Computed values

crystal	symmetry	system	theory	remark	result
(311)-oriented fluorite calcium difluoride surface	-	6.5-Å-thick slab	r²SCAN+rVV10	-	electron affinity 1.51 eV
Ca3PdZn8	C2/m	Na substituting for Ca (16-fold site), 1 in 9	rev-vdW-DF2	-	density of electronic states g(E) within roughly 0.4 eV on either side of the Fermi level 0.414 states/eV per atom
PtPd4Mn	C2/m, #12	-	r²SCAN+rVV10	not the ground state	density of electronic states g(E) within roughly 0.4 eV on either side of the Fermi level 0.953 states/eV per atom; spin polarization near the Fermi level 1.18 %; maximum local spin moment 4.284 μB; alloy formation enthalpy from the C2/m parent compounds MnPt5 and MnPd5 -17.93 meV atom⁻¹
InCrBF6	P1	-	DFT-PBEsol	-	volume 16.4 Å³ per atom
AlGa7N5As3	Cm, #8	Ga_As^{0} (site 1 of 3), calculated in a cell of 32 atoms	HISS	-	density of electronic states g(E) within roughly 0.4 eV on either side of the Fermi level 0.060 states/eV per atom
(001)-oriented silver nickel oxide surface	C2/c, #15	5.0-Å-thick slab	DFT-HSE06	-	net magnetization 0.25 μB per atom
Rh3Pu	Pm-3m, #221	Ni_Rh, 1 out of 24	PET-OMat-S (machine-learned potential)	-	ΔE_sub 0.32 eV
Al3Ga2BN6	R3, #146	Hg_Ga (site 2 of 2), 1 out of 8	DFT-r2SCAN	-	a 5.303 Å; lattice parameter c 14.82 Å; average of the 4 shortest interatomic distances from the doping site 2.212 Å; per-atom volume change ΔV/V_0 1.800 %
La2BaO2	I4/mmm, #139	-	DFT-PBEsol	-	volume 33.0 Å³ per atom
Co3Si	Fm-3m, #225	Si_Co^{0} (next to 4 Co and 4 Si), Co-rich environment, 32 atoms per supercell	r²SCAN-L	doubtful: it includes the strain energy of another functional's geometry	defect formation energy 2.71 eV
Pd4Pt3Hf	Immm, #71	-	DFT-PBEsol	without LO-TO splitting	top zone-centre optical mode 205 cm-1
GaFe4Sc	F-43m, #216	W_Sc, 1 out of 4	DFT-r2SCAN	-	a 6.849 Å; average of the 16 shortest interatomic distances from the doping site 2.837 Å; per-atom volume change ΔV/V_0 -3.110 %
(100)-oriented GeSi5 surface	Pmn2_1, #31	7.7 Å film with H-terminated surfaces	DFT-HSE06	-	calculated minimum direct energy gap 1.821 eV; γ (relative to bulk and molecular H2) 0.139 J/m²
(11-20)-oriented ordered Sn0.8Ge0.2Te surface	R-3m, #166	6.6-Å-thick slab	HISS	doubtful: the cells may differ in a second way, such as a distortion that only some of them made, so their differences needn't come from the stated change	calculated band gap E_g 0.36 eV
SrNaAs	F-43m, #216	-	revTPSS	doubtful	direction-averaged hole mass m_h (harmonic mean) 1.172 mₑ
Sc4AgZn	P4/mmm	(110) surface, 6.9 Å film	DFT-PBEsol	-	γ_surf 1.20 J/m²
(001)-oriented magnesium orthogermanate surface	Fddd, #70	10.8-Å-thick slab	r²SCAN+D3(BJ)-ATM	-	electron affinity 3.40 eV
ZnAgTi4	P4/mmm, #123	-	DFT-r2SCAN	-	density of electronic states g(E) within roughly 0.2 eV on either side of the Fermi level 0.644 states/eV per atom
lanthanum lutetium oxide	P-6m2, #187	-	DFT-HSE06	-	volume 20.0 Å³ per atom
Fe5Mn3	R-3m, #166	-	MEAM (force field)	not the ground state	second-order elastic constant C44 33.55 GPa; Poisson's ratio (Hill) 0.380; aggregate compressional wave velocity V_P 5.260 km s⁻¹; polycrystalline transverse sound velocity 2.311 km s⁻¹; Debye temperature from elastic constants 339.0 K
L12 GaFe3	-	Pd_Fe, 1 out of 24	DFT-PBEsol	-	a 3.615 Å; average of the 12 shortest interatomic distances from the doping site 2.601 Å; per-atom volume change ΔV/V_0 1.329 %
(11-20)-oriented SnZrScC surface	P6_3mc, #186	8.3-Å-thick slab	DFT-HSE06	doubtful: it includes the strain energy of another functional's geometry	γ_surf 1.94 J/m²
Sc3HfSn2C2	P3m1	-	DFT-PBEsol	-	second-order elastic constant C33 212.2 GPa; second-order elastic constant C44 69.73 GPa; Poisson's ratio (Hill) 0.217; aggregate compressional wave velocity V_P 5.608 km s⁻¹; polycrystalline transverse sound velocity 3.370 km s⁻¹; Debye temperature from elastic constants 427.3 K
Mn3GeC	Pm-3m, #221	Sn_Ge, 1 out of 7	DFT-r2SCAN	doubtful	ΔE_sub 0.14 eV